{"formula": "La3CoBi", "sg": "Cmmm", "xc": "r2SCAN+rVV10", "states at Fermi level [per eV per atom]": 0.77, "unenhanced Sommerfeld coefficient [mJ/(mol K²)]": 9.10}
{"formula": "HfZrO4", "sg": "Cmmm", "case": "electrons in the conduction band", "xc": "PBEsol on HSE06 bands with spin–orbit coupling", "remark": "The power factor isn't converged with the carriers' mesh of wavevectors", "drift mobility at 300 K (a) [cm²/(V s)]": 57, "drift mobility at 300 K (b) [cm²/(V s)]": 4.2, "drift mobility at 300 K (c) [cm²/(V s)]": 48}
{"formula": "Na3U2HfN6", "sg": "C2/m", "xc": "HSE06", "sizes of the largest moments within atomic spheres (U) [μB]": 0.95}
{"formula": "Bi4V2O11", "sg": "Cm", "case": "cerium substitutional on bismuth, Wyckoff position 4b at (0, 0.16, 0)", "xc": "r2SCAN with HSE06 band edges", "remark": "The perfect crystal gains by a distortion that a defect or a carrier set off in another calculation, so it is probably unstable at 0 K, and these numbers are for the undistorted form", "transition level below conduction band (0/-1) [eV]": 0.67}
{"formula": "Ca5Mo2N7", "sg": "P-1", "case": "electrons", "xc": "HSE06 with spin–orbit coupling", "highest power factor over relaxation time (600 K) [×10¹⁰ W/(m K² s)]": 17, "highest power factor over relaxation time (900 K) [×10¹⁰ W/(m K² s)]": 21}
{"formula": "CaIn2PaTe4", "sg": "P2/m", "xc": "r2SCAN+rVV10", "volume [Å³ per atom]": 34}
{"formula": "tetragonal perovskite SrHfO3", "case": "oxygen self-interstitial, in the growth regime where the defect forms most readily", "xc": "r2SCAN with HSE06 band edges", "remark": "The perfect crystal gains by a distortion that a defect or a carrier set off in another calculation, so it is probably unstable at 0 K, and these numbers are for the undistorted form", "formation energy with Fermi level at valence band top (charge +2) [eV]": 1.02}
{"formula": "Sr2PtN2", "sg": "I4/mmm", "xc": "r2SCAN shifted to the HSE06 gap", "calculated onset above band gap [eV]": 0.24, "direct absorption at 589 nm [per μm]": 31}
{"formula": "RbUOsO6", "sg": "Imma", "xc": "r2SCAN", "quadrupole coupling size (Os) [MHz]": 394, "highest NQR line (Os) [MHz]": 197}
{"formula": "alpha-PbO2", "sg": "Pbcn", "case": "holes", "xc": "HSE06 with spin–orbit coupling", "Seebeck coefficient at 900 K (doping 1e+18 per cm³) [μV/K]": -125, "Seebeck coefficient at 900 K (doping 1e+19 per cm³) [μV/K]": -120, "Seebeck coefficient at 900 K (doping 1e+20 per cm³) [μV/K]": 98, "Seebeck coefficient at 900 K (doping 1e+21 per cm³) [μV/K]": 244}
{"formula": "HfCoCuGa", "sg": "F-43m", "xc": "r2SCAN", "Neel temperature [K]": 165, "mean field temperature [K]": 209, "fastest magnon speed [km/s]": 83, "slowest magnon speed [km/s]": 57}
{"formula": "CaIrIn3Ga", "sg": "Pmma", "xc": "r2SCAN", "field gradient Vzz (Ir) [×10²¹ V/m²]": -2.69, "field gradient's asymmetry (Ir)": 0.69}